α-quartz SiO2(0001) with 9.7 geminal silanols per nm², then modified (added HCl: 0.7 per nm²), recoil ejection of HCl from the surface, kick along the outward normal to the group HCl as a whole, which has no covalent bonds to the surface and whose Cl is outermost, 1.44 nm² cell at 0 K, one trajectory after a recoil of 0.4004 eV
functional: r2SCAN molecular dynamics
greatest force pulling the HCl back: 0.31 eV/Å
rise of the HCl at the greatest force: 0.580 Å
angle of its flight from the normal (as the HCl comes clear): 22 degrees
kinetic energy of its lateral motion (as the HCl comes clear): 0.01 eV
kinetic energy of its rotation and vibration (as the HCl comes clear): 0.01 eV
kinetic energy of the slab (as the HCl comes clear): 0.08 eV